Simulation summary

When Mo₂NbW₂ (0 1 0) in #8 (d_slab = 9.0 Å) is calculated with r2SCAN, the average DOS within approximately ±0.2 eV of the Fermi level is 0.743 states/eV per atom.